With r2SCAN+rVV10, we obtain for Ta₂PtSe₂S₄ (C2/m, No. 12) a color coordinate L* of 63, a CIELAB red-green coordinate a* of -1, a CIE b* of -2 and a chroma in the CIE L*a*b* colour space of 2.

Calculations on intermetallic Cu₆Ag (I4/mmm, No. 139) with r²SCAN yield a color coordinate L* of 86, a CIELAB red-green coordinate a* of 2, a CIE b* of 7 and a chroma in the CIE L*a*b* colour space of 7.

With r²SCAN, we obtain for the lanthanum nickel antimonide La₂Ni₃Sb₄ (P4̄m2, No. 115) a color coordinate L* of 73, a CIELAB red-green coordinate a* of 3, a CIE b* of 3 and a chroma in the CIE L*a*b* colour space of 4.

With r²SCAN, we obtain for intermetallic ScZr₃ (P6₃/mmc, No. 194) a color coordinate L* of 83, a CIELAB red-green coordinate a* of -2, a CIE b* of 2 and a chroma in the CIE L*a*b* colour space of 3.

With r²SCAN, we obtain for indium (Cmce, No. 64) a color coordinate L* of 90, a CIELAB red-green coordinate a* of -3, a CIE b* of 1 and a chroma in the CIE L*a*b* colour space of 3.

Calculations on ScHf2N3 (P-3m1) with r²SCAN yield a color coordinate L* of 95, a CIELAB red-green coordinate a* of -12, a CIE b* of 37 and a chroma in the CIE L*a*b* colour space of 39.

Calculations on the mercury indium chloride HgInCl (I4/mmm, No. 139) with r2SCAN+rVV10 yield a color coordinate L* of 71, a CIELAB red-green coordinate a* of -2, a CIE b* of -9 and a chroma in the CIE L*a*b* colour space of 9.

Calculations on intermetallic Co₃Ni₂ (R3̄m, No. 166) with r²SCAN yield a color coordinate L* of 84, a CIELAB red-green coordinate a* of 1, a CIE b* of 2 and a chroma in the CIE L*a*b* colour space of 2.

Calculations on the scandium rhodium boride ScRhB₄ (Cmmm, No. 65) with r²SCAN yield a color coordinate L* of 73, a CIELAB red-green coordinate a* of -1, a CIE b* of -4 and a chroma in the CIE L*a*b* colour space of 4.

Calculations on intermetallic Hf₃PdZn₂ (P4mm, No. 99) with r²SCAN yield a color coordinate L* of 77, a CIELAB red-green coordinate a* of 2, a CIE b* of -2 and a chroma in the CIE L*a*b* colour space of 3.

Calculations on the lutetium nickel carbide Lu₄Ni₁₃C₄ (Cmmm, No. 65) with r²SCAN yield a color coordinate L* of 77, a CIELAB red-green coordinate a* of 1, a CIE b* of 4 and a chroma in the CIE L*a*b* colour space of 4.

Calculations on TaMn2Ni9 (P4/mmm) with r²SCAN yield a color coordinate L* of 82, a CIELAB red-green coordinate a* of 0.00, a CIE b* of -1 and a chroma in the CIE L*a*b* colour space of 1.

With r²SCAN, we obtain for intermetallic Nb₂Zn₂Al (Cmmm, No. 65) a color coordinate L* of 78, a CIELAB red-green coordinate a* of 0.00, a CIE b* of 1 and a chroma in the CIE L*a*b* colour space of 1.

Calculations on the scandium bismuth oxide Sc₄Bi₂O (I4/mmm, No. 139) with r²SCAN yield a color coordinate L* of 64, a CIELAB red-green coordinate a* of -1, a CIE b* of -6 and a chroma in the CIE L*a*b* colour space of 6.

Calculations on PdSe₂S₂ (P1̄, No. 2) with r²SCAN yield a color coordinate L* of 71, a CIELAB red-green coordinate a* of 6, a CIE b* of 7 and a chroma in the CIE L*a*b* colour space of 9.

With r²SCAN, we obtain for the magnesium rhodium iridium germanide Mg₄RhIrGe₂ (P6̄m2, No. 187) a color coordinate L* of 78, a CIELAB red-green coordinate a* of -2, a CIE b* of 4 and a chroma in the CIE L*a*b* colour space of 4.

Calculations on the yttrium manganese gold carbide Y₂MnAuC (P4/mmm, No. 123) with r²SCAN yield a color coordinate L* of 73, a CIELAB red-green coordinate a* of -6, a CIE b* of 3 and a chroma in the CIE L*a*b* colour space of 6.

Calculations on Mg3PdGa3 (C2/m) with r²SCAN yield a color coordinate L* of 86, a CIELAB red-green coordinate a* of 1, a CIE b* of -2 and a chroma in the CIE L*a*b* colour space of 2.

Calculations on ordered Sc₂Sn₀.₅Ge₀.₅C (P6̄m2, No. 187) with r²SCAN yield a color coordinate L* of 79, a CIELAB red-green coordinate a* of -2, a CIE b* of 10 and a chroma in the CIE L*a*b* colour space of 10.

Calculations on Ta4CuGe (I422) with r²SCAN yield a color coordinate L* of 76, a CIELAB red-green coordinate a* of 1, a CIE b* of -1 and a chroma in the CIE L*a*b* colour space of 1.

With r²SCAN, we obtain for Ti3Co2In3 (P-62m) a color coordinate L* of 79, a CIELAB red-green coordinate a* of 1, a CIE b* of 3 and a chroma in the CIE L*a*b* colour space of 3.

Calculations on Ag2Au9Sb (P4/mmm) with r²SCAN yield a color coordinate L* of 85, a CIELAB red-green coordinate a* of 3, a CIE b* of 9 and a chroma in the CIE L*a*b* colour space of 10.

With r²SCAN, we obtain for intermetallic MgRh₂Ga (P4/mmm, No. 123) a color coordinate L* of 76, a CIELAB red-green coordinate a* of 1, a CIE b* of 0.00 and a chroma in the CIE L*a*b* colour space of 1.

Calculations on the yttrium iridium telluride Y₂IrTe (R3m, No. 160) with r2SCAN+rVV10 yield a color coordinate L* of 67, a CIELAB red-green coordinate a* of -2, a CIE b* of -4 and a chroma in the CIE L*a*b* colour space of 5.

Calculations on intermetallic La₂RhIrGa (P4/nmm, No. 129) with r²SCAN yield a color coordinate L* of 78, a CIELAB red-green coordinate a* of 1, a CIE b* of 1 and a chroma in the CIE L*a*b* colour space of 2.

Calculations on La3Zn2Ga4 (C2/m) with r²SCAN yield a color coordinate L* of 74, a CIELAB red-green coordinate a* of 0.00, a CIE b* of -1 and a chroma in the CIE L*a*b* colour space of 1.

With r²SCAN, we obtain for full-Heusler Li₂CaSn a color coordinate L* of 72, a CIELAB red-green coordinate a* of -1, a CIE b* of -3 and a chroma in the CIE L*a*b* colour space of 3.

With r²SCAN, we obtain for the scandium silicide ScSi₃ (Cmcm, No. 63) a color coordinate L* of 82, a CIELAB red-green coordinate a* of -1, a CIE b* of 3 and a chroma in the CIE L*a*b* colour space of 4.

Calculations on intermetallic NdCu₄Au (F4̄3m, No. 216) with r²SCAN yield a color coordinate L* of 78, a CIELAB red-green coordinate a* of -6, a CIE b* of -1 and a chroma in the CIE L*a*b* colour space of 6.

With r²SCAN, we obtain for ordered Hf₀.₅Ti₀.₅Ir₃ (P4/mmm, No. 123) a color coordinate L* of 80, a CIELAB red-green coordinate a* of -4, a CIE b* of -6 and a chroma in the CIE L*a*b* colour space of 7.

Calculations on the strontium nickel copper phosphide Sr₃Ni₄Cu₂P₆ (Immm, No. 71) with r²SCAN yield a color coordinate L* of 69, a CIELAB red-green coordinate a* of 1, a CIE b* of 9 and a chroma in the CIE L*a*b* colour space of 9.

With r²SCAN, we obtain for the strontium tantalum niobium oxide Sr₂TaNb₄O₉ (P4/mmm, No. 123) a color coordinate L* of 67, a CIELAB red-green coordinate a* of -12, a CIE b* of 18 and a chroma in the CIE L*a*b* colour space of 21.